DFT results

crystal & symmetry & functional & result \\
\hline
Ti10Sn6Sb & P-31m & r²SCAN & mean Bader basin volume (Ti) 12.8 Å³; mean Bader basin volume (Sn) 28.0 Å³; mean Bader basin volume (Sb) 28.0 Å³ \\
CaMg4Pt2 & P42/mnm & r²SCAN & mean Bader basin volume (Ca) 15.1 Å³; mean Bader basin volume (Mg) 7.5 Å³; mean Bader basin volume (Pt) 49.4 Å³ \\